First-principles data

- trigonal cadmium(II) telluride (CdTe) (space group P-3m1): rev-vdW-DF2 (remark: doubtful) volumetric mass density 5.905 g cm⁻³, unit-cell parameter c 7.280 angstrom [measured: CdTe (cubic, F-43m): density = 5.86 g/cm³]